Calculated properties

## hydroxylated monoclinic HfO2(-111), with 2.3 terminal OH and 2.3 bridging OH per nm², reaction O-H* + Ru(EtCp)(dmpd) → O-Ru(EtCp)* + Hdmpd (first ligand exchange; dmpd = 2,4-dimethylpentadienyl), 1.31 nm² cell
ωB97M-V//r2SCAN+rVV10 results
remark: r2SCAN+rVV10 missed its lab check on barriers; the saddle may be that of another motion
activation barrier (largest rise from a minimum to a saddle): 1.48 eV
transition-state energy (relative to the separated reactants): 0.30 eV
reverse barrier (largest rise from a minimum to a saddle): 0.70 eV

## clean GaN(10-10) apart from one Mg atom occupying the nearest like top-layer site not bonded to the site, reaction CH3* + H* → CH4(g) (recombinative desorption) at two bonded surface atoms (Ga-CH3 and N-H), periodic surface cell, 1.32 nm²
rev-vdW-DF2//r2SCAN+rVV10 results
remark: r2SCAN+rVV10 missed its lab check on barriers
activation barrier: 2.23 eV
reverse barrier (from the adsorbed products): 1.07 eV

## OH-terminated α-quartz SiO2(0001) (9.7 geminal silanols/nm²), etch step (*O)2Si(OH)2 + HCl(g) + H2O(g) → (*O)2SiCl(OH) + H2O(g) + H2O(g) (HCl replacing OH, with H2O as the proton's relay), 1.44 nm^2 surface supercell
RPBE//r2SCAN+rVV10 results
remark: r2SCAN+rVV10 missed its lab check on barriers; a higher saddle may lie on the way; the saddle covers only a later part of the step
activation barrier (from the adsorbed state): 1.32 eV
transition-state energy (relative to the separated reactants): 1.12 eV
overall barrier (largest rise from any state to a later one, desorption included): 1.32 eV

## GaAs(110), with one OH on each top Ga and one H on each top As, reaction O-H* + InMe3 → O-InMe2* + CH4 (first ligand exchange), 1.35 nm² cell
r2SCAN+rVV10 results
remark: this method missed its lab check on barriers
activation barrier (from the adsorbed state): 0.71 eV
transition-state energy (relative to the separated reactants): -0.41 eV
reverse barrier (from the adsorbed products): 1.55 eV